vacancy-compensated Mg-doped Pca2₁ ZrO2, Mg on 3.12% of cation sites and vacancies on 1.56% of O sites, (001) layer biaxially strained by +2%, one Zr31MgO63 quasirandom cell, no configurational averaging
functional: PBEsol
remark: not checked against measurements
lattice constant a: 5.353 Å
lattice constant b: 5.150 Å
lattice constant c: 5.022 Å

TiO2/ZrO2 superlattice (rutile phase, (100) stacking), repeat unit of 1 + 3 cation layers, cell fully relaxed in P2, parent rutile coordinate system
functional: LDA
remark: not checked against measurements
lattice constant a: 4.745 Å
lattice constant b: 4.741 Å
lattice constant c: 3.187 Å
volume per formula unit: 35.84 Å³
largest deviation of a cell angle from 90°: 0.9 degrees

anatase cell of 8 TiO2 units with lanthanum replacing 2 of the titanium atoms and 2 Li in the interstices, most stable of the configurations tested, unstressed P-1 structure, axes as in ideal anatase with a ≤ b
functional: r²SCAN+rVV10
remark: not checked against measurements; the anatase cell is partly reconstructed
lattice constant a: 3.759 Å
lattice constant b: 3.845 Å
lattice constant c: 11.201 Å
volume per formula unit: 39.60 Å³
largest deviation of a cell angle from 90°: 11.5 degrees

Si-doped rutile TiO2 (1 Si replacing Ti in 8 formula units), P1 phase, (110) film epitaxially constrained to the SnO2 lattice, ideal rutile frame with a ≤ b
functional: PBEsol
remark: not checked against measurements; for one orientation of the dopants
lattice constant a: 4.597 Å
lattice constant b: 4.629 Å
lattice constant c: 3.211 Å
volume per formula unit: 33.99 Å³
largest deviation of a cell angle from 90°: 3.6 degrees